Q: What does r²SCAN+rVV10 give for the reaction Si-H + NH3 → Si-NH2 + H2 of one molecule with one Si-H bond in H12Si108 model of a-Si:H with 10% H (at one representative 1.5 Å bond, attacked Si with bond lengths Si–H 1.50 Å and Si–Si 2.35, 2.36 and 2.36 Å, leaving H bonded to 1 Si) (remark: a learned potential made the glass; some cells of the glass have a lower form; the highest of 2 saddles)?
A: The zero-point correction to the transition-state energy (relative to the free gas and the empty glass) is -0.05 eV.

Task: estimate the HSE06 ΔSCF on r²SCAN+rVV10 geometries result for a C atom (in C12H15HfO; bonded to 3 H and C; one of 2 alike) of the adsorbed product of the step O-Hf(MeCp)2(OMe)* + H2O → O-Hf(MeCp)2(OH)* + MeOH (earlier: Hf(MeCp)2Me(OMe) binds at O-H and loses Me as CH4) on SiO2(101) (α-cristobalite, single SiOH: 4.9 nm⁻²) (adsorbate coverage of 0.61 per nm²) (remark: not checked against measurements; the product may have lower forms).
Answer: core-level C 1s binding-energy shift (relative to C bonded to 3 H and C in gaseous Hf(MeCp)2Me(OMe)) 0.21 eV